aqueous HF/H3O⁺ cleavage of the Si-H bond in Si(OH)3-H, associative mechanism, 3 additional explicit waters, preformed etchant complex at 1 mol/L by ωB97M-V/C-PCM//B3LYP-D4 (remark: this method missed its lab check) -> maximum Gibbs energy rise from the reactants or any minimum to a later transition state at 25 °C 75.4 kJ/mol, log10 of the pseudo-first-order Eyring rate constant per bond in s⁻¹ at 25 °C and 1 mol/L preassociated etchant -0.4